Calculated properties

MoSeTe (space group P-3m1), +1.2% biaxial strain in the (0001) plane
functional: rev-vdW-DF2
cell length a: 3.459 angstrom
c: 13.48 angstrom
ρ: 7.192 g/cc
avg. NN distance rNN: 2.619 angstrom
d_min(Se–first shell): 2.565 angstrom
maximum first-shell bond length around selenium: 2.565 angstrom

ordered Ga0.25Al0.75As (space group Pm)
functional: DFT (PBE)
cell length a: 6.654 angstrom
lattice parameter b: 4.050 angstrom
c: 7.004 angstrom
ρ: 3.962 g/cc
avg. NN distance rNN: 2.480 angstrom
conventional-cell β: 90.02 deg

In4AlP2Sb3 (space group R3m)
functional: DFT (PBEsol)
cell length a: 4.368 angstrom
c: 53.91 angstrom
ρ: 5.109 g/cc
avg. NN distance rNN: 2.648 angstrom
d_min(In–first shell): 2.534 angstrom
maximum first-shell bond length around indium: 2.798 angstrom

CoNi7Si4 (space group P-3m1), pressure: 5 GPa
functional: DFT (PBE)
cell length a: 3.877 angstrom
c: 9.873 angstrom
ρ: 7.521 g/cc
avg. NN distance rNN: 2.316 angstrom
d_min(Co–first shell): 2.473 angstrom
maximum first-shell bond length around cobalt: 2.586 angstrom